{"compound": "Pd₂LaSi₂", "space_group": "I4/mmm", "method": "PBEsol + Boltzmann transport", "remark": "the same calculation in r2SCAN missed its lab check", "a-axis phonon-limited resistivity at 373 K [μΩ cm]": 34.4, "ρ_ph along the c axis at 373 K [μΩ cm]": 14.5, "orientationally averaged phonon-limited resistivity at 373 K [μΩ cm]": 23.6}
{"compound": "B31 NiSi", "method": "RPBE + Boltzmann transport", "remark": "the same calculation in r2SCAN missed its lab check", "a-axis phonon-limited resistivity at 373 K [μΩ cm]": 12.4, "electrical resistivity due to phonon scattering at 373 K, current along b [μΩ cm]": 14.0, "ρ_ph along the c axis at 373 K [μΩ cm]": 14.0, "orientationally averaged phonon-limited resistivity at 373 K [μΩ cm]": 13.4}
{"compound": "α-MoSi₂", "method": "PBEsol + Boltzmann transport", "remark": "the same calculation in r2SCAN missed its lab check", "a-axis phonon-limited resistivity at 373 K [μΩ cm]": 24.0, "ρ_ph along the c axis at 373 K [μΩ cm]": 16.3, "orientationally averaged phonon-limited resistivity at 373 K [μΩ cm]": 20.7}
{"compound": "body-centered tetragonal In", "method": "RPBE + Boltzmann transport", "a-axis phonon-limited resistivity at 373 K [μΩ cm]": 14.3, "ρ_ph along the c axis at 373 K [μΩ cm]": 14.4, "orientationally averaged phonon-limited resistivity at 373 K [μΩ cm]": 14.3}
{"compound": "CrB-type TaB", "method": "r2SCAN + Boltzmann transport", "remark": "this method missed its lab check", "a-axis phonon-limited resistivity at 373 K [μΩ cm]": 15.7, "electrical resistivity due to phonon scattering at 373 K, current along b [μΩ cm]": 10.9, "ρ_ph along the c axis at 373 K [μΩ cm]": 10.5, "orientationally averaged phonon-limited resistivity at 373 K [μΩ cm]": 12.0}
{"compound": "InRuSc₂", "space_group": "P4/mmm", "method": "r2SCAN+SOC + Boltzmann transport", "remark": "the same calculation in r2SCAN missed its lab check", "a-axis phonon-limited resistivity at 373 K [μΩ cm]": 24.4, "ρ_ph along the c axis at 373 K [μΩ cm]": 11.6, "orientationally averaged phonon-limited resistivity at 373 K [μΩ cm]": 17.8}
{"compound": "FeB-type TiSi", "method": "PBEsol + Boltzmann transport", "remark": "the same calculation in r2SCAN missed its lab check", "a-axis phonon-limited resistivity at 373 K [μΩ cm]": 26.2, "electrical resistivity due to phonon scattering at 373 K, current along b [μΩ cm]": 26.4, "ρ_ph along the c axis at 373 K [μΩ cm]": 25.1, "orientationally averaged phonon-limited resistivity at 373 K [μΩ cm]": 25.9}
{"compound": "Mg2Ni3Si", "space_group": "R-3m", "method": "RPBE + Boltzmann transport", "remark": "the same calculation in r2SCAN missed its lab check", "a-axis phonon-limited resistivity at 373 K [μΩ cm]": 34.5, "ρ_ph along the c axis at 373 K [μΩ cm]": 9.66, "orientationally averaged phonon-limited resistivity at 373 K [μΩ cm]": 18.6}
{"compound": "MgNiGe", "space_group": "Pnma", "method": "r2SCAN + Boltzmann transport", "remark": "this method missed its lab check", "a-axis phonon-limited resistivity at 373 K [μΩ cm]": 40.2, "electrical resistivity due to phonon scattering at 373 K, current along b [μΩ cm]": 16.3, "ρ_ph along the c axis at 373 K [μΩ cm]": 22.0, "orientationally averaged phonon-limited resistivity at 373 K [μΩ cm]": 22.8}
{"compound": "SnTi₂C MAX phase", "method": "r2SCAN + Boltzmann transport", "remark": "this method missed its lab check", "a-axis phonon-limited resistivity at 373 K [μΩ cm]": 14.7, "ρ_ph along the c axis at 373 K [μΩ cm]": 36.7, "orientationally averaged phonon-limited resistivity at 373 K [μΩ cm]": 18.4}
{"compound": "InTi₂C MAX phase", "method": "r2SCAN+SOC + Boltzmann transport", "remark": "the same calculation in r2SCAN missed its lab check", "a-axis phonon-limited resistivity at 373 K [μΩ cm]": 11.7, "ρ_ph along the c axis at 373 K [μΩ cm]": 57.9, "orientationally averaged phonon-limited resistivity at 373 K [μΩ cm]": 15.9}
{"compound": "NiAs-type NiBi", "space_group": "P63/mmc", "method": "r2SCAN + Boltzmann transport", "remark": "this method missed its lab check", "a-axis phonon-limited resistivity at 373 K [μΩ cm]": 11.8, "ρ_ph along the c axis at 373 K [μΩ cm]": 16.0, "orientationally averaged phonon-limited resistivity at 373 K [μΩ cm]": 12.9}
{"compound": "tetragonal SnP", "method": "PBEsol + Boltzmann transport", "remark": "the same calculation in r2SCAN missed its lab check", "a-axis phonon-limited resistivity at 373 K [μΩ cm]": 7.16, "ρ_ph along the c axis at 373 K [μΩ cm]": 36.2, "orientationally averaged phonon-limited resistivity at 373 K [μΩ cm]": 9.78}
{"compound": "L11 CuPt", "space_group": "R-3m", "method": "r2SCAN + Boltzmann transport", "remark": "this method missed its lab check", "a-axis phonon-limited resistivity at 373 K [μΩ cm]": 3.70, "ρ_ph along the c axis at 373 K [μΩ cm]": 5.98, "orientationally averaged phonon-limited resistivity at 373 K [μΩ cm]": 4.24}
{"compound": "BeTa₂", "space_group": "I4/mcm", "method": "PBEsol + Boltzmann transport", "remark": "the same calculation in r2SCAN missed its lab check; the mean free path is too short for Boltzmann transport to be reliable", "a-axis phonon-limited resistivity at 373 K [μΩ cm]": 55.2, "ρ_ph along the c axis at 373 K [μΩ cm]": 31.8, "orientationally averaged phonon-limited resistivity at 373 K [μΩ cm]": 44.3}
{"compound": "Os₂LaSi₂", "space_group": "I4/mmm", "method": "r2SCAN+SOC + Boltzmann transport", "remark": "the same calculation in r2SCAN missed its lab check", "a-axis phonon-limited resistivity at 373 K [μΩ cm]": 39.0, "ρ_ph along the c axis at 373 K [μΩ cm]": 17.3, "orientationally averaged phonon-limited resistivity at 373 K [μΩ cm]": 27.5}
{"compound": "C40 TaSi₂", "method": "r2SCAN+SOC + Boltzmann transport", "remark": "the same calculation in r2SCAN missed its lab check", "a-axis phonon-limited resistivity at 373 K [μΩ cm]": 52.2, "ρ_ph along the c axis at 373 K [μΩ cm]": 28.8, "orientationally averaged phonon-limited resistivity at 373 K [μΩ cm]": 41.1}
{"compound": "D019 YAl₃", "method": "RPBE + Boltzmann transport", "remark": "the same calculation in r2SCAN missed its lab check", "a-axis phonon-limited resistivity at 373 K [μΩ cm]": 33.8, "ρ_ph along the c axis at 373 K [μΩ cm]": 14.2, "orientationally averaged phonon-limited resistivity at 373 K [μΩ cm]": 23.2}
{"compound": "CuNi₂Ti", "space_group": "Pmmn", "system": "with the a axis shorter than b", "method": "r2SCAN + Boltzmann transport", "remark": "this method missed its lab check", "a-axis phonon-limited resistivity at 373 K [μΩ cm]": 13.5, "electrical resistivity due to phonon scattering at 373 K, current along b [μΩ cm]": 16.1, "ρ_ph along the c axis at 373 K [μΩ cm]": 36.2, "orientationally averaged phonon-limited resistivity at 373 K [μΩ cm]": 18.3}
{"compound": "CrB-type MoB", "method": "RPBE + Boltzmann transport", "remark": "the same calculation in r2SCAN missed its lab check", "a-axis phonon-limited resistivity at 373 K [μΩ cm]": 23.2, "electrical resistivity due to phonon scattering at 373 K, current along b [μΩ cm]": 18.4, "ρ_ph along the c axis at 373 K [μΩ cm]": 15.7, "orientationally averaged phonon-limited resistivity at 373 K [μΩ cm]": 18.6}
{"compound": "D022 Al3Nb", "space_group": "I4/mmm", "system": "D022 structure", "method": "r2SCAN+SOC + Boltzmann transport", "remark": "the same calculation in r2SCAN missed its lab check", "a-axis phonon-limited resistivity at 373 K [μΩ cm]": 33.7, "ρ_ph along the c axis at 373 K [μΩ cm]": 28.2, "orientationally averaged phonon-limited resistivity at 373 K [μΩ cm]": 31.6}
{"compound": "Cu₂La", "space_group": "P6/mmm", "method": "PBEsol + Boltzmann transport", "remark": "the same calculation in r2SCAN missed its lab check", "a-axis phonon-limited resistivity at 373 K [μΩ cm]": 19.2, "ρ_ph along the c axis at 373 K [μΩ cm]": 33.1, "orientationally averaged phonon-limited resistivity at 373 K [μΩ cm]": 22.3}
{"compound": "SrAu5", "space_group": "P6/mmm", "method": "RPBE + Boltzmann transport", "remark": "the same calculation in r2SCAN missed its lab check", "a-axis phonon-limited resistivity at 373 K [μΩ cm]": 29.3, "ρ_ph along the c axis at 373 K [μΩ cm]": 11.8, "orientationally averaged phonon-limited resistivity at 373 K [μΩ cm]": 19.6}
{"compound": "CrB-type VB", "method": "r2SCAN + Boltzmann transport", "remark": "this method missed its lab check", "a-axis phonon-limited resistivity at 373 K [μΩ cm]": 18.6, "electrical resistivity due to phonon scattering at 373 K, current along b [μΩ cm]": 12.3, "ρ_ph along the c axis at 373 K [μΩ cm]": 12.4, "orientationally averaged phonon-limited resistivity at 373 K [μΩ cm]": 13.9}